First-principles data

At the r²SCAN level, technetium on the zirconium site in monoclinic ZrO2 (space group P21/c) (net charge +3 e) shows an average Bader charge of 4 Zr atoms 3.5 Å from the defect center of 2.67 e, an average Bader charge of 2 Zr atoms 3.6 Å from the defect center of 2.67 e, a Bader charge of one O atom 3.7 Å from the defect center of -1.29 e, a Bader charge of one Zr atom 4.0 Å from the defect center of 2.67 e and a Bader charge of one O atom 4.4 Å from the defect center of -1.35 e. According to r²SCAN, Si-doped InSb (F-43m, 2.3×10²⁰ cm⁻³, 1.56% of Sb sites substituted) (periodic doping, neutral charge state, lattice vectors held at pristine r2SCAN+rVV10 values, SOC off) (remark: the same calculation in HSE06 missed its lab check) has a computed change in the gap between the host-like VBM and CBM on doping of -0.002 eV. According to r2SCAN + transition-state theory, interstitial H in amorphous In-Al oxide (In:Al = 2:1) (mean over sites) (remark: a learned potential made the glass; not checked against measurements; in r2SCAN it would probably ionise first at some sites) has a log10 of the jump rate in Hz at 100 °C, lowest-barrier H hop between metal neighbours, charge state -1 of 2.5, a log10 of the jump rate in Hz at 250 °C, lowest-barrier H hop between metal neighbours, charge state -1 of 5.5 and a log10 of the jump rate in Hz at 400 °C, lowest-barrier H hop between metal neighbours, charge state -1 of 7.2. According to r2SCAN + T-matrix and Boltzmann transport, substitutional selenium in diamond (C) (net charge: +1, unpaired electrons: 1, free-carrier scattering omitted) (remark: this method missed its lab check on dopants that give free carriers; leaves out scattering by the defect's spin or reorientation; rough, as it's largely extrapolated to long waves) has a lattice part of the thermal conductivity at 300 K with 1 × 10²¹ defects per cm³ of 103 W m⁻¹ K⁻¹. At the PBEsol ΔSCF on r2SCAN+rVV10 geometries level, a surface O atom (bonded to 2 H and Ge; donating an H bond to Br, donating an H bond to O; level with the adsorbate-free surface's top heavy atom) beside reacted HBr (split into Br (with no bond to the surface) and H (on O)) on Ge(100)-(2×1) with every dimer capped by one OH and one H, the OH groups aligned on one side of the row (areal coverage of 0.78 per square nanometer) (remark: its lab check passed, but had no case like this; other products may be lower) shows an O 1s BE (vs. E_vac of the adsorbate-free surface, one-point calibration to experiment) of 537.95 eV. At the r2SCAN+rVV10//rev-vdW-DF2 level, SiH2I2 adsorbed on (100)-oriented, Co/Si-terminated CoSi after prior adsorption of 3.4 CO per nm² (supercell area of 1.17 nm²) (remark: the same calculation in rev-vdW-DF2 missed its lab check on clean surfaces; an adsorbed state may be short-lived; the slab's lower magnetic state isn't used) shows an adsorption energy (negative values indicate binding) of -2.61 eV. At the r2SCAN ΔSCF on r2SCAN+rVV10 geometries level, a surface Si atom (bonded to 4 N; 0.5 Å below the adsorbate-free surface's top heavy atom) beside reacted CHF3 (split into CHF (on N) and 2 × F (on Si)) on bare β-Si3N4(0001) (coverage 0.67 per nm²) (remark: its lab check passed, but had no case like this; the surface is metastable, as it has a lower form; other products may be lower) shows an initial-state contribution to the substrate-referenced silicon 2p3/2 binding-energy shift of 2.01 eV. At the r2SCAN on HSE06 geometries level, a sulfur–tin defect pair (S_O–Sn_Si) in quartz (SiO2) (space group P3221) (charge +3, spin 1/2, about C1 symmetry, nucleus: O with 2 Si at 1.61 to 1.62 Å, 2.97 Å from the atom with the most spin) (remark: in a test radical the isotropic part was over 25% off the all-electron value) shows an isotropic ¹⁷O HFCC of -13.9 MHz and a ¹⁷O dipolar hyperfine coupling T (A∥ = a_iso + 2T) of -4.39 MHz. According to LAK on r2SCAN geometries, an In atom (bonded to 6 O; 3.84 Å from the defect) at an O vacancy holding two H (charge 0; as two H on metals; the missing O was bonded to 2 In and 2 Zn; nearest metals Zn at 2.1 Å, Zn at 2.1 Å, In at 2.2 Å, In at 2.8 Å and Zn at 3.2 Å) in amorphous InZnO_x (In/Zn = 1/5) (remark: such values missed their lab check, which had only other elements; a learned potential made the glass) has a quadrupole coupling constant C_Q of ¹¹⁵In of -341 MHz. According to HSE06, an added N atom (bonded to 1 H at 1.01 Å and 2 Si at 1.68 to 1.71 Å; 1.1 Å into the Si from the interface) at a regular Si-Si bond with added NH (charge 0; 1.2 Å into the Si from the interface) in a stack of SiO2/Si(001) stack (structure 3) (remark: one small model of the interface) has an IAO partial charge on N in the ground state of -1.05 e. At the LDA on PBEsol geometries level, randomly distributed substitutional As on W sites in W (space group Im-3m) (defect-to-lattice-site ratio 3.0:100) shows a density of states at the Fermi level of 0.47 states/(eV atom). At the r2SCAN ΔSCF on r2SCAN+rVV10 geometries level, an F atom (in a molecule with no bond to the surface; bonded to H; accepting an H bond from O, donating an H bond to O) of intact adsorbed HF on Si(100)-(2×1) with every dimer capped by one OH and one H, the OH groups aligned on one side of the row (areal coverage of 0.85 per square nanometer) (remark: the surface is metastable, as it has a lower form) shows a F 1s BE (vs. E_vac of the adsorbate-free surface, one-point calibration to experiment) of 690.91 eV. At the PBEsol (partly with r2SCAN force constants) + T-matrix and Boltzmann transport level, iron on the zinc site in ZnInGaO4 (space group R3m) (ordered model, q = +2, spin moment 4 μB, without phonon-carrier scattering, n_def = 1×10²⁰ cm⁻³) (remark: the same calculation in r2SCAN missed its lab check on dopants that give free carriers; the defect's scattering is probably a little low; leaves out scattering by the defect's spin or reorientation; the real, disordered material conducts heat much less well) shows an average rate of phonon scattering by defects at 0.5 THz of 0.027 ns⁻¹ and an average rate of phonon scattering by defects at 3 THz of 43 ns⁻¹. At the PBE0-D3(BJ)//ωB97X-D3(BJ) level, the gas-phase silylation Ni(Me-amd)2 + Si2H6 → Ni(Me-amd)(SiH3) + SiH3N(C(CH3)(NCH3))(CH3) (Me-amd: N,N'-dimethylacetamidinate) (remark: not checked against measurements; the saddle lies below the separated products; a far lower saddle may exist) shows an activation enthalpy at 298 K relative to the separated reactants on the triplet surface of 36.0 kJ mol⁻¹. At the ωB97X-D3(BJ) level, the IrCl3···(CH3)2NNH2 reactant complex on the gas-phase protonolysis pathway to Ir(CH3N(CH3)NH)Cl2 + HCl (triplet spin state) shows a H–Cl separation for the bond created by the reaction of 2.71 Å and a Mayer bond order (MBO) of the H–Cl bond created during the reaction of 0.02. At the GGA-PBEsol level, the band of the skeletal bend at C bonded to Ni and O (mixed with the skeletal bend at Ni bonded to three C and three Ru; 2 modes per cell) at the reacting site after the step Ni(CO)4 → Ni(CO)3* + CO* on clean (0001) surface of ruthenium (1.0 nm² surface cell) (remark: not checked against measurements; the product may have lower forms) shows an infrared intensity per cell for polarization perpendicular to the surface of 0.1 km/mol. According to DLPNO-CCSD(T)/CBS//B3LYP-D4 plus ωB97M-V/SMD solvation with no outer waters, the aqueous equilibrium [Au(CH3N5)(OH)(H2O)2]²⁺ + CH2N5⁻ ⇌ [Au(CH3N5)2(OH)2]⁺ + H2O (ligand, in any protonation state: 5-aminotetrazolate) (remark: the same calculation in ωB97M-V/SMD missed its lab check; the method's mean absolute error on like measurements is 9.5 log units) has a base-10 logarithm of the binding constant K at 25 °C of 24.8. At the PBEsol on HSE06 geometries level, an In vacancy with added 2 H (charge -1; 2.0 Å into the amorphous In3GaZn2O8 from the interface; nearest its centre are H at 1.2 Å, H at 1.3 Å and O at 1.9 Å) in a stack of a-Al2O3-coated a-In3GaZn2O8 (remark: atoms' shifts narrowly missed their lab check; one small model of the interface) shows an initial-state Zn 2p BE shift due to the defect for the atom with the higher of 2 distinct values 3.5 Å from its center of -0.20 eV, a change in initial-state O 1s binding energy caused by the defect at one atom 3.5 Å from its centre of -0.30 eV, a change in initial-state O 1s binding energy caused by the defect at one atom 3.7 Å from its centre of -0.20 eV, a change in initial-state O 1s binding energy caused by the defect at one atom 3.8 Å from its centre of -0.17 eV, a change in initial-state In 3d binding energy caused by the defect at one atom 3.9 Å from its centre of -0.14 eV and a change in initial-state O 1s binding energy caused by the defect at one atom 4.0 Å from its centre of -0.29 eV. According to LAK with a full core hole on r2SCAN geometries, an O atom (neighbours Ga at 1.78 Å (which has 5 O), Ga at 1.78 Å (4 O); 3.88 Å from the defect) at an O vacancy (charge 0; the missing O was bonded to 2 In and 2 Ga; nearest metals Ga at 1.0 Å, Ga at 2.2 Å, In at 2.2 Å, In at 2.8 Å and Ga at 3.2 Å) in amorphous In-Ga oxide (In:Ga = 1:5) (1 eV broadening, energy scale calibrated to ZnO's measured peak) (remark: such values missed their lab check; a learned potential made the glass) has an oxygen K-edge XAS onset (0.25 Mb cross-section threshold) of 531.67 eV, a center of mass of the O K-edge XAS spectrum between 528 and 548 eV of 538.45 eV, an E_peak (O K-edge XAS, peak 1 of 3) of 533.4 eV, an O K-edge NEXAFS peak energy (2nd peak out of 3) of 537.7 eV and an O K-edge XAS peak energy E_peak (3rd of 3) of 543.1 eV. At the r²SCAN level, a free-standing (10-10) slab, 0.72 nm thick, of Re (space group P63/mmc) (slab of 6 atomic layers cleaved to leave Re 0.80 Å above the underlying plane on each face) shows a density of states at the Fermi level of 1.01 states/(eV atom). At the r²SCAN level, an O atom (bonded to 2 In and 1 Zn; to 2 In and 2 Zn without the defect; 2.23 Å from the defect) at an O vacancy holding two H (charge +2; as one H on metal and a hydroxyl; the missing O was bonded to 1 In and 2 Zn; nearest metals Zn at 1.9 Å, Zn at 2.0 Å, In at 2.2 Å, Zn at 2.7 Å and Zn at 3.1 Å) in amorphous In-Ga-Zn oxide (In:Ga:Zn = 5:1:6) (remark: not checked against measurements; a learned potential made the glass; without the cell's charged background, about 0.2 eV higher per unit of positive charge; with the core hole its sign may differ) shows an initial-state O 1s core-level binding energy shift relative to the O average in the defect-free film of -0.31 eV and an O 1s binding energy shift without final-state effects, relative to the same atom in the absence of the defect of -0.10 eV. At the RPBE on rescaled r2SCAN geometries level, a free-standing (111) slab, 1.82 nm thick, of Nb (space group Im-3m) (19-atomic-layer film with current flowing along [10-1] at 300 K) (remark: not checked against measurements; functionals differ widely on its moments) shows a width-normalised ballistic conductance for a chemical potential shift of -0.2 eV of 20.3 G₀/nm, a width-normalised ballistic conductance for a chemical potential shift of -0.1 eV of 16.9 G₀/nm, a width-normalised ballistic conductance for a chemical potential shift of +0.1 eV of 14.0 G₀/nm and a width-normalised ballistic conductance for a chemical potential shift of +0.2 eV of 13.3 G₀/nm. According to LC-ωPBE-D3(BJ)/SMD//B3LYP-D4, the attack of HF2⁻ on SiF3-OHf(OH)3 (a cluster representing hafnium silicate) that breaks the Si–O bond in water (plus 3 explicit H2O, etchant conc. 1 M, proceeding associatively) (remark: this method missed its lab check; the metal has fewer neighbors than in many solids, so may react far more easily than its film; the metal may hold too few waters; forms with a further bridge, which can be much lower, were left out) has a Gibbs free energy of activation ΔG‡ at 25 °C for the greatest climb from the reactants or any previously reached minimum of 58.5 kJ mol⁻¹ and a log10 of the pseudo-first-order Eyring rate constant per bond in s⁻¹ at 25 °C and 1 mol/L etchant of 2.6. At the r²SCAN level, an O atom (bonded to 2 In and 1 Zn at 1.95 to 2.12 Å) in amorphous In-Ga-Zn-O (In:Ga:Zn = 5:1:3) (quenched structure 6, no defects) (remark: such values missed their lab check; a learned potential made the glass) shows a C_Q(¹⁷O) of 4.57 MHz and an electric field gradient asymmetry parameter of 0.53.